DFT (r2SCAN) predicts that wurtzite AlN doped with 16.7% La on the cation sites ((0001) film, in-plane biaxial strain +2%, a single quasi-random Al40La8N48 configuration) (remark: not checked against measurements) has a static dielectric tensor component ε_11 = ε_22 at constant strain (3 ∥ c) of 11.70 and a static dielectric tensor component ε_33 at fixed strain of 13.49.
r²SCAN on r²SCAN+rVV10 geometries predicts that a substrate-free HfO2 film 2 cation layers thick, cut parallel to the (-111) plane of the monoclinic P21/c crystal (each surface carrying 4 added H2O per 44 Å²) (remark: not checked against measurements; some molecules are loosely bound and turn easily; sensitive to the arrangement of H) has an absolute vacuum-level difference between the two surfaces of 0.00 eV.
DFT (r2SCAN) gives polar orthorhombic Hf0.5Zr0.5O2 (space group 29) with cation-site La at 6.25% and compensating O vacancies on 1.56% of the O sublattice (stress-free, one Hf15Zr15La2O63 SQS, most favourable unconstrained ferroelectric reversal path identified in a cell of 32 f.u.) (remark: not checked against measurements) a ferroelectric switching barrier of 45.4 meV per formula unit.
LAK on r²SCAN geometries gives a Ga atom (bonded to 4 O; 3.53 Å from the defect) at an O vacancy holding one H (charge -1; as H on metal; the missing O was bonded to 1 In and 3 Zn; nearest metals Ga at 1.5 Å, In at 1.8 Å, Zn at 2.5 Å, Zn at 2.6 Å and Zn at 3.3 Å) in amorphous InGaZnO_x (In/Ga/Zn molar ratio 1/1/4) (remark: such values missed their lab check; a learned potential made the glass; metals trap two of the electrons, and in HSE06 such forms are almost never as stable as charge +1) a C_Q(⁷¹Ga) of -13.1 MHz.